PET-OMat-S (machine-learned potential) predicts that InGa$_4$As$_2$Sb$_3$ (R3m) (-1.5% uniaxial strain along [0001]) has a lowest Γ-point phonon frequency excluding acoustic modes (imaginary reported as negative) of 30.50 cm^-1. SOGGA gives InAl$_3$P$_3$Sb (Amm2) (on the lattice of GaAl3P3Sb) a lowest Γ-point phonon frequency excluding acoustic modes (imaginary reported as negative) of -42.75 cm^-1. r2SCAN meta-GGA gives InGaAl2P4 (Cm) a lowest Γ-point phonon frequency excluding acoustic modes (imaginary reported as negative) of 71.22 cm^-1, an average ε$_∞$ of 8.353 and a mean long-wavelength refractive index of 2.890. r2SCAN meta-GGA gives NiPtF$_6$ (R$\bar{3}$) (-1.5% biaxial strain in the (10-10) plane) a lowest Γ-point phonon frequency excluding acoustic modes (imaginary reported as negative) of 167.0 cm^-1.